Simulation summary

HfO2 (space group Pca21), interstitial H next to interstitial H, in its lowest form at each charge / HSE (remark: not checked against measurements) / change in defect formation energy at -1.5% volumetric strain under hydrostatic deformation, charge state 0: 112 meV / change in defect formation energy at +1.5% volumetric strain under hydrostatic deformation, charge state 0: -106 meV / strain-induced shift in formation energy under -2% in-plane biaxial strain on (001), charge state q = 0: 241 meV / strain-induced shift in formation energy under +2% in-plane biaxial strain on (001), charge state q = 0: -248 meV / formation energy change ΔE_form of the defect in charge state 0 (uniaxial stress ∥ [100], -1% strain): 33 meV / formation energy change ΔE_form of the defect in charge state 0 (uniaxial stress ∥ [100], +1% strain): -36 meV
beta-Ga2O3, oxygen self-interstitial, ground-state structure at each charge state q / HSE (remark: not checked against measurements) / change in defect formation energy at -1.5% volumetric strain under hydrostatic deformation, charge state 0: 151 meV / change in defect formation energy at +1.5% volumetric strain under hydrostatic deformation, charge state 0: -145 meV / strain-induced shift in formation energy under -2% in-plane biaxial strain on (001), charge state q = 0: 288 meV / strain-induced shift in formation energy under +2% in-plane biaxial strain on (001), charge state q = 0: -274 meV / formation energy change ΔE_form of the defect in charge state 0 (uniaxial stress ∥ [100], -1% strain): -4 meV / formation energy change ΔE_form of the defect in charge state 0 (uniaxial stress ∥ [100], +1% strain): 4 meV
4H-SiC, substitutional zirconium on the silicon site, ground-state structure at each charge state q / HSE (remark: not checked against measurements) / change in defect formation energy at -1.5% volumetric strain under hydrostatic deformation, charge state 0: 233 meV / change in defect formation energy at +1.5% volumetric strain under hydrostatic deformation, charge state 0: -227 meV / strain-induced shift in formation energy under -2% in-plane biaxial strain on (001), charge state q = 0: 635 meV / strain-induced shift in formation energy under +2% in-plane biaxial strain on (001), charge state q = 0: -659 meV / formation energy change ΔE_form of the defect in charge state 0 (uniaxial stress ∥ [100], -1% strain): 123 meV / formation energy change ΔE_form of the defect in charge state 0 (uniaxial stress ∥ [100], +1% strain): -133 meV
cubic GaAs, arsenic monovacancy, ground-state structure at each charge state q / HSE / E_f(strained) − E_f(unstrained) for q = +3 at EF = E_VBM, hydrostatic ΔV/V0 = -1.5%: 173 meV / E_f(strained) − E_f(unstrained) for q = +3 at EF = E_VBM, hydrostatic ΔV/V0 = +1.5%: -175 meV / change in defect formation energy at +2% biaxial strain in the (001) plane, most favorable orientation, charge state +3, Fermi level at the VBM: 111 meV / ΔE_form (+1% strain, uniaxial stress ∥ [110], q = +3, EF at VBM, most stable orientation): 32 meV
diamond cubic Si (space group Fd-3m), copper interstitial, ground-state structure at each charge state q / HSE / E_f(strained) − E_f(unstrained) for q = +1 at EF = E_VBM, hydrostatic ΔV/V0 = -1.5%: 60 meV / E_f(strained) − E_f(unstrained) for q = +1 at EF = E_VBM, hydrostatic ΔV/V0 = +1.5%: -56 meV / change in defect formation energy at -2% biaxial strain in the (001) plane for charge state +1, with the Fermi level at the VBM: 193 meV / change in defect formation energy at +2% biaxial strain in the (001) plane for charge state +1, with the Fermi level at the VBM: 71 meV / ΔEf (q = +1, EF = E_VBM) at -1% strain under uniaxial stress along [110]: 96 meV / ΔEf (q = +1, EF = E_VBM) at +1% strain under uniaxial stress along [110]: 16 meV
wurtzite GaN (space group P63mc), rhodium interstitial, ground-state structure at each charge state q / HSE (remark: not checked against measurements) / E_f(strained) − E_f(unstrained) for q = +1 at EF = E_VBM, hydrostatic ΔV/V0 = -1.5%: 313 meV / E_f(strained) − E_f(unstrained) for q = +1 at EF = E_VBM, hydrostatic ΔV/V0 = +1.5%: -300 meV / change in defect formation energy at -2% biaxial strain in the (001) plane for charge state +1, with the Fermi level at the VBM: 818 meV / change in defect formation energy at +2% biaxial strain in the (001) plane for charge state +1, with the Fermi level at the VBM: -644 meV / ΔE_form (-1% strain, uniaxial stress ∥ [100], q = +1, EF at VBM, most stable orientation): 172 meV / ΔE_form (+1% strain, uniaxial stress ∥ [100], q = +1, EF at VBM, most stable orientation): -101 meV
wurtzite AlN (space group P63mc), pair made of a hydrogen interstitial and a hydrogen interstitial, ground-state structure at each charge state q / HSE (remark: not checked against measurements) / change in defect formation energy at -1.5% volumetric strain under hydrostatic deformation, charge state 0: 92 meV / change in defect formation energy at +1.5% volumetric strain under hydrostatic deformation, charge state 0: -89 meV / strain-induced shift in formation energy under -2% in-plane biaxial strain on (001), charge state q = 0: 163 meV / strain-induced shift in formation energy under +2% in-plane biaxial strain on (001), charge state q = 0: -163 meV / formation enthalpy change of the defect in charge state 0 with uniaxial loading along [100] to -1% strain, preferred orientation: 28 meV / formation enthalpy change of the defect in charge state 0 with uniaxial loading along [100] to +1% strain, preferred orientation: -30 meV
monoclinic InGaZnO4 (space group P2/m), substitutional tantalum on the gallium site, ordered cation arrangement, most stable geometry at each charge q / HSE (remark: not checked against measurements) / E_f(strained) − E_f(unstrained) for q = +2 at EF = E_VBM, hydrostatic ΔV/V0 = -1.5%: 205 meV / E_f(strained) − E_f(unstrained) for q = +2 at EF = E_VBM, hydrostatic ΔV/V0 = +1.5%: -197 meV / change in defect formation energy at -2% biaxial strain in the (001) plane for charge state +2, with the Fermi level at the VBM: -170 meV / change in defect formation energy at +2% biaxial strain in the (001) plane for charge state +2, with the Fermi level at the VBM: 183 meV / ΔEf (q = +2, EF = E_VBM) at -1% strain under uniaxial stress along [100]: -15 meV / ΔEf (q = +2, EF = E_VBM) at +1% strain under uniaxial stress along [100]: 12 meV